Computed values

| crystal | case | theory | remark | Zn 2p XPS binding energy shift vs. the mean over Zn atoms in the defect-free film [eV] |
|---|---|---|---|---|
| a-InGaZnO₄ (low density, 5.24 g/cc) | Zn atom (neighbours O at 1.99, 2.03, 2.08 and 2.09 Å; H at 1.83 Å; nearest metal Zn at 2.93 Å; 1.83 Å from the defect) at interstitial H (charge -1; as H on metal; nearest metals Zn at 1.8 Å, In at 1.9 Å, Zn at 2.7 Å, Ga at 2.7 Å and In at 2.8 Å) | LAK ΔSCF on r²SCAN geometries | not checked against measurements; a learned potential made the glass; usually not the lowest form at this charge; includes a lasting rearrangement of the glass; without the cell's charged background, about 0.2 eV higher per unit of positive charge | -0.35 |